Calculated properties

Task: estimate the rev-vdW-DF2 result for MoO2Cl2 adsorbed on the bare (111) facet of Al (non-dissociative adsorption, θ = 0.91 nm⁻²) (remark: partly dissociated, with a bond stretched by over 18%; at best metastable, as a reacted form is lower in r2SCAN+rVV10).
Answer: shortest adsorbate–surface Mo–Al distance 2.50 Å